compound & space group & case & method & net spin on all the Ga atoms [electrons] & net spin on all the H atoms [electrons] & net spin on all the In atoms [electrons] & net spin on all the O atoms [electrons] & net spin on all the Zn atoms [electrons] \\
\hline
ZnGaInO$_4$ & P2/m & H$_\text{i}$–Zn$_\text{Ga}$ complex, row-wise ordering of Ga and Zn, pseudo-C1 defect with charge q = +1 and electron spin S = 1/2 & DD-PBE0 on HSE06 geometries & -0.01 & 0.00 & -0.01 & 1.00 & 0.02 \\